| Compound | Method | Remark | Bond dissociation energy at 0 K [eV] |
|---|---|---|---|
| the gas-phase dissociation WCl3Br → WCl2Br + Cl | r²SCAN-D4//ωB97X-D3(BJ) | not checked against measurements | 4.04 |